crystal  system  method  remark  Fermi level, counted upwards from the conduction band minimum, at which the ion takes two electrons and parts into a neutral O vacancy and a distant ion (charge +1) [eV]
F on O's site in amorphous In-Zn oxide (In:Zn = 2:1)  at an O site originally bonded to In at 2.05 Å, In at 2.11 Å, In at 2.13 Å  HSE06 (relaxed in HSE06)  a learned potential made the glass; not checked against measurements; one site in one model; includes a lasting rearrangement of the glass  0.75
fluorine incorporated in place of oxygen in a low-density amorphous InGaZnO<sub>4</sub> network (mass density 5.53 g/cm³)  O site with d(O–Ga) = 1.90 Å and d(O–In) = 2.25, 2.25, 2.32 Å in the defect-free cell  DD-PBE0  a learned potential made the glass; not checked against measurements; one site in one model  -0.82